Computed values

- clean Cu(111) surface, surface Cu atom (bonded to 9 Cu, and to C of the adsorbate; 0.1 Å above the adsorbate-free surface's top heavy atom; one of 3 alike) beside intact adsorbed CH2, θ = 1.14 nm⁻²: PBEsol ΔSCF on r2SCAN+rVV10 geometries core-level Cu 2p3/2 binding energy (from the Fermi level, calibrated to one measured line) 932.74 eV, core-level Cu 2p3/2 binding-energy shift (relative to the substrate's own line) -0.07 eV